Simulation summary

| Compound | Space group | Case | Theory | Remark | Result | experiment |
|---|---|---|---|---|---|---|
| Ru₂WO₆ | P2₁/c, monoclinic | - | r2SCAN | the magnetic order is undecided | magnetic moment 0.05 Bohr magnetons per atom | - |
| BiCo₂O₆ | P-31m, trigonal | - | r2SCAN | - | E_form -1.10 eV per atom | - |
| Li₃PO₄ | P-43n, cubic | (110)-oriented surface | r2SCAN | - | surface energy σ 0.49 J/m2 | - |
| Mg2HgCdTe4 | Pmn21 | - | r²SCAN+rVV10 | - | shear modulus 13 GPa; Young's modulus of elasticity 34 GPa | - |
| Li₂ZnGe | F-43m, cubic | - | r2SCAN | - | shear modulus 49 GPa; Young's modulus of elasticity 114 GPa | - |
| V₃PdSb₃ | C2/c, monoclinic | - | r²SCAN+rVV10 | - | E_form -0.29 eV per atom | - |
| LiCaFeF₆ | P-31c, trigonal | - | r²SCAN+U | - | calculated energy gap 4.05 eV | - |
| NiFe₂O₄ | Pmma, orthorhombic | - | r²SCAN+U | - | compression modulus 191 GPa | NiFe2O4 (Fd-3m): bulk modulus 198.2 GPa |
| Mn₂ZnC | P6₃/mmc, hexagonal | - | r2SCAN | - | E_form -0.08 eV per atom | - |
| BaHfSnTe5 | P21/m | - | r2SCAN | - | magnetic moment 0.00 Bohr magnetons per atom | - |
| YCuO₃ | Pnma, orthorhombic | - | r2SCAN | - | volume per atom 11.2 Å³/atom | - |
| ZrNH | Pnma, orthorhombic | - | r2SCAN | - | compression modulus 224 GPa | - |
| PbSnTe₂ | P4/mmm, tetragonal | - | AFQMC on cohesion (against r²SCAN+rVV10) | - | AFQMC correction to the cohesive energy -0.05 eV per atom | - |
| La₂V₃N | P4/nmm, tetragonal | nonmagnetic calculation | r2SCAN | - | volume per atom 21.3 Å³/atom | - |
| V6OsSi | Pm-3 | - | r2SCAN | - | magnetic moment 0.00 Bohr magnetons per atom | - |
| ScNiZn₃Bi₄ | P6₃/mmc, hexagonal | - | r²SCAN+rVV10 | - | mass density 9.42 g/cm³; signed distance to the hull of all other phases (positive above) 229 meV atom⁻¹; cohesive energy 2.76 eV per atom; N(EF) 0.38 per eV per atom | - |
| Ta₂NbMn₃ | P-3m1, trigonal | (11-20)-oriented surface, nonmagnetic calculation | r2SCAN | - | work function 4.67 eV | - |
| V₃Mn₄C₅ | P-3m1, trigonal | (01-12)-oriented surface | r2SCAN | - | work function 4.05 eV | - |
| Mn₂Au₃Sb₃ | I-4m2, tetragonal | - | r²SCAN+rVV10 | - | mass density 9.45 g/cm³; signed distance to the hull of all other phases (positive above) 66 meV atom⁻¹; cohesive energy 3.48 eV per atom; N(EF) 0.30 per eV per atom | - |
| YMo₂N₅ | C2/c, monoclinic | - | r2SCAN | - | E_form -0.75 eV per atom | - |
| MgCr₂ZrTe₅ | Pmn2₁, orthorhombic | - | r²SCAN+rVV10 | the magnetic order is undecided | magnetic moment 0.80 Bohr magnetons per atom | - |
| Rb₂Ba₅MgFe₄W₂O₁₉ | P6₃mc, hexagonal | - | r²SCANh | - | calculated energy gap 2.93 eV | - |
| Y₅B₂ | Pmm2, orthorhombic | - | r2SCAN | - | E_form -0.22 eV per atom | - |
| Ir2VO7 | P-1 | - | r²SCAN+rVV10 | - | largest atomic magnetic moment 0.31 μ_B; spontaneous magnetization 0.00 T; magnitude of the spin polarisation of the Fermi-level density of states 0.00 %; energy gain of the FM state over the most stable alternative spin configuration -19 meV per magnetic atom | - |